Computed values

Within RPBE, the silicon monovacancy on the mixed palladium–silicon termination of Fe2P-type Pd2Si(11-21) (surface atoms displaced to the lowest-energy structure found in the as-cut cell) (remark: not checked against measurements; may depend on the cell's size; the crystal distorts easily, so it may depend on the cell) is found to have an effective formation energy, measured from the perfectly stoichiometric bulk crystal at 300 °C of 0.69 eV.
Within ωB97M-V//r²SCAN+rVV10, the reaction O-H* + MoO2Cl2 → O-MoOCl2(OH)* on OH-terminated amorphous HfO2 (6.7 OH nm⁻²) (in-plane cell area 1.19 nm²) (remark: r2SCAN+rVV10 missed its lab check on barriers; a higher saddle may lie on the way; one patch of a glass that a learned potential made) is found to have an activation barrier from the adsorbed state of 0.56 eV and a transition-state energy relative to the separated reactants of -1.31 eV.
Within hybrid DFT (HSE06), cubic Laves phase CaPt2 (r2SCAN-relaxed structure) is found to have a ballistic-limit conductance per cross-sectional area, current crossing the (001) plane of 0.668 ×10¹⁵ S/m², a ballistic-limit conductance per cross-sectional area, current crossing the (110) plane of 0.685 ×10¹⁵ S/m² and a ballistic-limit conductance per cross-sectional area, current crossing the (111) plane of 0.644 ×10¹⁵ S/m².
Within LAK on r²SCAN geometries, an O atom (bonded to 3 In; 3.43 Å from the defect) at an O vacancy holding one H (charge +1; as H on metal; the missing O was bonded to 2 In, 1 Ga and 1 Zn; nearest metals In at 2.1 Å, Zn at 2.2 Å, In at 2.2 Å, Ga at 2.5 Å and Zn at 3.0 Å) in amorphous oxide with a metal composition of In:Ga:Zn = 2:1:1 (remark: such values missed their lab check; a learned potential made the glass) is found to have a C_Q (e²qQ/h) of ¹⁷O of 3.79 MHz.